## layered hexagonal (held flat) AlN with Mg on 8.33% of the cation sites and Ti on 8.33% of the cation sites, clamped to the wurtzite phase's (0001) plane at -3% biaxial strain, one quasi-random Al40Mg4Ti4N48 cell
HSE06 on r2SCAN+rVV10 geometries results
remark: not checked against measurements
top of the valence band relative to that in the wurtzite film after aligning at the anion sites: 1.28 eV
anion-aligned CBM shift from the wurtzite film: 0.43 eV

## MoP (P-6m2), freestanding (0001) thin film (t = 1.75 nm), 11 atomic layers, both faces Mo-terminated, with 5.5 O atoms/nm² adsorbed in an ordered layer on the top face, 300 K, current along [1-100]
r2SCAN results
remark: not checked against measurements
ballistic conductance per unit width: 11.8 G₀/nm
Sharvin conductance per unit cross section GSh/A: 0.525 ×10¹⁵ S/m²
per-area ballistic conductance ratio (G/A)/(G/A)_bulk: 0.884
bulk-normalized conductivity (CRTA, same τ as bulk): 0.581
fraction of the adsorbate-free film's ballistic conductance along the same lattice direction: 0.931